## tetragonal PbTiO3 (P4mm), As on O's site, on the 1b site with 1 Ti neighbours at a mean 1.76 Å
r²SCAN results
distance from the As atom to its nearest neighbour, O (charge +7): 1.79 Å
displacement of the As atom from the lattice site (charge +7): 2.42 Å